First-principles data

Q: What does DFT (r2SCAN) give for Sn1 Y3 (P63/mmc, no. 194)?
A: The density is 5.58 g/cm³, the energy above competing phases is 110 meV/atom, the cohesive energy is 4.37 eV/atom and the states at Fermi level is 0.46 per eV per atom.